Calculated properties

* CsAg(SeO₄)₂ (C2/m): r2SCAN calculated energy gap 1.03 eV